DFT results

r²SCAN predicts that HgLaSi (Cmcm) has an imaginary part of the interband dielectric function at 3 eV of 11 and an imaginary part of the interband dielectric function at 5 eV of 7.4.

r2SCAN+rVV10 predicts that Y[B(OH)4](SO4)·2H2O (P-1) has an enthalpy of formation of -1.8 eV/atom.